We ran rigid-ion Morse (force field) on a (001)-oriented surface of lithium oxide (Li2O) [P42/mnm, tetragonal] (thickness t = 12.2 Å) and found that its surface energy is 1.04 J m-2.

When a (001)-oriented surface of Ti2Ge [I4/mmm, tetragonal] (thickness t = 14.3 Å) is calculated with hybrid DFT (HSE06) (remark: doubtful: it includes the strain energy of another functional's geometry), the surface energy is 1.68 J m-2.

When the (100) surface of SnGeO4 [I41md] (9.8 Å film) is calculated with HISS (remark: doubtful: it includes the strain energy of another functional's geometry), the surface energy is 1.20 J m-2.

We ran MACE-MPA-0 (machine-learned potential) on a (100)-oriented surface of Cr2AlB2 [Cmmm, orthorhombic] (thickness t = 4.4 Å) and found that its surface energy is 3.04 J m-2.

We ran DFT (r2SCAN) on a (010)-oriented surface of Mg5Rh6Si [Cmmm, orthorhombic] (thickness t = 6.4 Å) and found that its surface energy is 1.68 J m-2.

When the (001) surface of TaNi [P4/nmm] (5.8 Å film) is calculated with MACE-MPA-0 (machine-learned potential), the surface energy is 2.67 J m-2.

When a (110)-oriented surface of Ti3InAl2 [P4/mmm, tetragonal] (thickness t = 8.1 Å) is calculated with vdW-DF3-opt1 (remark: doubtful: it includes the strain energy of another functional's geometry), the surface energy is 1.73 J m-2.

We ran DFT-LDA on the (11-20) surface of KYO2 [P63/mmc] (5.1 Å film) (remark: doubtful: it includes the strain energy of another functional's geometry) and found that its surface energy is 1.36 J m-2.

When a (100)-oriented surface of CaRhGa3 [I4mm, tetragonal] (thickness t = 10.5 Å) is calculated with DFT (r2SCAN), the surface energy is 1.05 J m-2.

When a (100)-oriented surface of In2AlPAs2 [I-4m2, tetragonal] (thickness t = 6.2 Å) is calculated with PET-OMAD-S (machine-learned potential), the surface energy is 0.70 J m-2.

When a (11-20)-oriented surface of Li4BaBi2 [R-3m, rhombohedral] (thickness t = 12.1 Å) is calculated with DFT (PBEsol), the surface energy is 0.63 J m-2.

We ran hybrid DFT (HSE06) on a (100)-oriented surface of CdZn4S5 [Imm2, orthorhombic] (thickness t = 3.8 Å) and found that its surface energy is 0.34 J m-2.

We ran DFT (r2SCAN) on a (11-20)-oriented surface of Mg4Ag3Ge [R-3m, rhombohedral] (thickness t = 9.3 Å) and found that its surface energy is 0.79 J m-2.

We ran MEAM (force field) on a (100)-oriented surface of Mn5Fe2 [C2/c, monoclinic] (thickness t = 10.7 Å) and found that its surface energy is 1.70 J m-2.

We ran hybrid DFT (HSE06) on the (110) surface of Pd5Au4Bi [P4/mmm] (9.5 Å film) (remark: doubtful: it includes the strain energy of another functional's geometry) and found that its surface energy is 0.86 J m-2.

When a (001)-oriented surface of Ti2MoC3 [Pnma, orthorhombic] (thickness t = 13.7 Å) is calculated with DFT-LDA (remark: doubtful: it includes the strain energy of another functional's geometry), the surface energy is 3.74 J m-2.